DFT results

Crystal & Symmetry & Functional & Result \\
\hline
cubic MgCu$_{2}$In & Fm$\bar{3}$m & DFT (r2SCAN) & average volume of magnesium atoms by Bader partitioning 5.7 Å3; average volume of copper atoms by Bader partitioning 17.9 Å3; average volume of indium atoms by Bader partitioning 20.9 Å3 \\
monoclinic MnNi$_{4}$Ge & C2/m & DFT (r2SCAN) & elastic stiffness C44 114 GPa; elastic stiffness C55 64.7 GPa; elastic stiffness C66 107 GPa; elastic stiffness C15 31.4 GPa; elastic stiffness C25 5.1 GPa; elastic stiffness C35 -28.8 GPa \\
Hg2CdGeF6 & C2/m, #12 & r2SCAN+rVV10 & calculated electronic band gap 2.68 eV \\
VNi5In & P4/mmm & DFT (r2SCAN) & real part of the dielectric function at 633 nm -9.3; imaginary part of the relative permittivity at 633 nm 45 \\
Sc6Sb3As2Te & C2/m & DFT (r2SCAN) & d$_{NN}$(Sc–As) 2.75 Å; d$_{NN}$(Sc–Sb) 2.84 Å; d$_{NN}$(Sc–Te) 2.92 Å \\
triclinic RbCuScBr$_{6}$ & P1 & r2SCAN+rVV10 & enthalpy of formation -1.42 eV per atom \\
tetragonal CaYIrAg & P4mm & DFT (r2SCAN) & CIELAB lightness L* 79; redness (a*) 1; CIELAB b* (+ yellow, − blue) 14; C* 14 \\
monoclinic CaAtBr & C2/m & r2SCAN shifted to the HSE06 gap with spin–orbit coupling & refractive index along the a axis at 589 nm 2.01; index of refraction at 589 nm for light polarized perpendicular to the ab-plane 2.03; real part of the refractive index for E ∥ b at 589 nm 2.05 \\